NiAs-type FeO: theory against experiment

Bulk modulus. Calculations give 222 GPa with r²SCAN+rVV10. Measurements give 172 GPa (B8 (NiAs type), 900 K, nonstoichiometric FexO, high-pressure phase, extrapolated to zero pressure, diamond-anvil synchrotron XRD).